SnY [Cmcm, No. 63]; r2SCAN; mean Bader atomic volume of yttrium 18.2 Å^3; mean Bader atomic volume of tin 36.9 Å^3
Cl6Fr2GdK [Fm-3m, No. 225]; r2SCAN+rVV10; highest-frequency Cl NQR line 1.79 MHz
La5As4S [Immm]; r2SCAN+rVV10; sulfur electric field gradient (Vzz) 0.54 ×10²¹ V/m²; S quadrupolar asymmetry parameter ηQ 0.88; S quadrupolar coupling constant CQ (absolute value) 0.907 MHz; highest-frequency S NQR line 0.508 MHz
MgO6PtSb [P-31c, No. 163]; HSE06; largest sphere-integrated Pt moment magnitude 0.27 Bohr magnetons; largest sphere-integrated O moment magnitude 0.11 Bohr magnetons
HIO2Pb2 [C2/m, No. 12]; r2SCAN+rVV10; mean atoms-in-molecules (AIM) charge on Pb 1.30 e; mean atoms-in-molecules (AIM) charge on O -1.26 e; mean atoms-in-molecules (AIM) charge on H 0.56 e; mean atoms-in-molecules (AIM) charge on I -0.64 e
Ni9GaSi2 [P4/mmm]; r2SCAN; slope of ln(magnetic moment) vs. ln(volume) 1.28; B 227 GPa
C24H22CuN4O4 [P-1, No. 2]; r2SCAN+rVV10; ΔE_hull 213 meV per atom; cohesive energy of the solid 5.07 eV/atom; theoretical density 1.63 g cm⁻³
YNb3Se6 [P63/mcm]; r2SCAN; mean atoms-in-molecules (AIM) charge on Y 1.94 e; mean atoms-in-molecules (AIM) charge on Nb 1.35 e; mean atoms-in-molecules (AIM) charge on Se -1.00 e